## HfWO$_5$ (space group Pmm2, #25)
GGA-PBE results
calculated minimum vertical band gap: 0.233 eV

## perovskite KCoF3 (space group Pm-3m)
r²SCAN results
maximum local spin moment: 2.693 Bohr magnetons
lab value: ordered moment = 3.3 μB (perovskite, for Co)